DFT results

DFT (r2SCAN) predicts that SrMg3PbN4 [P-1] (P1 atomic arrangement with 27% mixed pairs) (remark: doubtful: a label or description may not fit the structure that was computed) has a ΔE relative to the Cm ordered structure (46% unlike pairs) of -8.394 meV per atom.

DFT-PBEsol gives PbCd2ZnSe4 [P1] (Cm order with 54% unlike pairs) a ΔE relative to the Cm ordered structure (46% unlike pairs) of -11.43 meV per atom.

hybrid DFT (HSE06) gives ordered Hg0.4Zn0.6Se0.4S0.2Te0.4 [P1] (P1 atomic arrangement with 59% mixed pairs) (remark: doubtful: it includes the strain energy of another functional's geometry) a ΔE relative to the Cm ordered structure (46% unlike pairs) of 1.484 meV per atom.